Simulation summary

Within LDA, a bilayer of α-In2Se3 (fourfold side up) on α-In2Se3 (fourfold side down) in AbBcA AcBbA stacking (at +4% biaxial strain, sites lettered from the bottom, anions in capitals) (remark: not checked against measurements; rough, as the gap is nearly or fully closed) is found to have an energy referenced to the AbBcA BaCcB stacking order of 137.42 meV per unit cell and an interlayer distance between facing atomic planes of 3.737 Å.